First-principles data

Within EAM (force field), hexagonal Ag7PdPt (P-6) is found to have a bulk modulus B of 114 GPa.
rhombohedral Cd2S3TeZn2 (R3m) was studied in Stillinger-Weber (force field), where its bulk modulus B equals 84 GPa.
orthorhombic HgS3Zn2 (Fdd2) was studied in MACE-MPA-0+D3(BJ) (machine-learned potential), where its bulk modulus B equals 71 GPa.
tetragonal AuNRhSr2 (P4/mmm) was studied in hybrid DFT (HSE06), where its bulk modulus B equals 72 GPa.
orthorhombic AgW5 (Cmmm) was studied in SevenNet-l3i5 (machine-learned potential), where its bulk modulus B equals 255 GPa.
tetragonal CaGa2PdPt (P4/nmm) was studied in PET-OMAD-S (machine-learned potential), where its bulk modulus B equals 101 GPa.
tetragonal C2NNbTi2 (I4mm) was studied in DFT (PBEsol), where its bulk modulus B equals 295 GPa.
monoclinic Al4O12Sc3Y (Pm) was studied in hybrid DFT (HSE06), where its bulk modulus B equals 224 GPa.
Within hybrid DFT (HSE06), cubic Ag3AuBi4Sr4 (P-43m) is found to have a bulk modulus B of 42 GPa.
Within DFT (LDA), PtAu2Zn (P4mm) is found to have a bulk modulus B of 203 GPa.
Within MACE-MPA-0 (machine-learned potential), monoclinic BaO5Sr4 (C2/m) is found to have a bulk modulus B of 80 GPa.
Y3ZnGa2 (P4/mmm) was studied in SevenNet-l3i5 (machine-learned potential), where its bulk modulus B equals 64 GPa.
Within MACE-MPA-0 (machine-learned potential), tetragonal Al8CoMn3Ni4 (I4/mmm) is found to have a bulk modulus B of 136 GPa.
rhombohedral AlInSe3 (R3m) was studied in PET-OMAD-S+D3(BJ) (machine-learned potential), where its bulk modulus B equals 47 GPa.
monoclinic Ag2Ga4Sc3 (C2/m) was studied in DFT (PBEsol), where its bulk modulus B equals 93 GPa.
Within PET-OMat-S (machine-learned potential), monoclinic Mn2PdPtTe8 (C2/m) is found to have a bulk modulus B of 43 GPa.